MoF$_{3}$ (molybdenum trifluoride) (Cmmm, No. 65) | r2SCAN+U | density: 3.48 g/cm³ | energy above competing phases: 60 meV/atom [experimental value: MoF3 (R-3c): density 4.64 g/cm³]
Fe$_{7}$Sn (Im$\bar{3}$m, No. 229), transition: Curie | LDA force theorem, mean field | mean-field Curie temperature by the force theorem: 1675 K
Zr7Mn2Te2 (Imm2) | r2SCAN | formation energy: -0.41 eV per atom
Ir$_{2}$PbS$_{4}$ (Fd$\bar{3}$m, No. 227) | r2SCAN | bulk modulus: 109 GPa